DFT results

Within PBEsol+DMFT, Y₄FeZn₃ in P4/mmm, no. 123 is found to have a largest paramagnetic-state d-shell local moment at long times of 1.769 μB and an instantaneous d-shell moment (maximum over sites) of 2.295 μB. Within PBEsol+DMFT, Pt3Pd in P63/mmc is found to have a largest paramagnetic-state d-shell local moment at long times of 0.105 μB, an instantaneous d-shell moment (maximum over sites) of 0.785 μB and a mass enhancement m*/m of 1.045. Co₄Ni in C2/m, no. 12 was studied in PBEsol+DMFT, where its largest paramagnetic-state d-shell local moment at long times equals 0.716 μB, its instantaneous d-shell moment (maximum over sites) equals 1.599 μB and its mass enhancement m*/m equals 2.109. Within PBEsol+DMFT, neutral V_{Fe} (13-fold site) in Fe₆Ge₂P in P6̄2m, no. 189 (27-atom supercell) is found to have a largest paramagnetic-state d-shell local moment at long times of 1.881 μB and an instantaneous d-shell moment (maximum over sites) of 2.329 μB. MnFe₄(001) surface in I4/mmm, no. 139 (film thickness 14.0 Å) was studied in PBEsol+DMFT, where its largest paramagnetic-state d-shell local moment at long times equals 2.628 μB and its instantaneous d-shell moment (maximum over sites) equals 2.829 μB. Fe₂Co₂Al(0001) surface in R3̄m, no. 166 (film thickness 12.4 Å) was studied in PBEsol+DMFT, where its largest paramagnetic-state d-shell local moment at long times equals 2.623 μB and its instantaneous d-shell moment (maximum over sites) equals 2.792 μB. Fe_{Ni} in LaIr₃Ni₂ in P6/mmm, no. 191 (1 of 12 replaced) was studied in PBEsol+DMFT, where its largest paramagnetic-state d-shell local moment at long times equals 2.002 μB and its instantaneous d-shell moment (maximum over sites) equals 2.462 μB. Ti₃Cr₂N₅(001) surface in Immm, no. 71 (film thickness 14.6 Å) was studied in PBEsol+DMFT, where its largest paramagnetic-state d-shell local moment at long times equals 2.248 μB and its instantaneous d-shell moment (maximum over sites) equals 2.683 μB.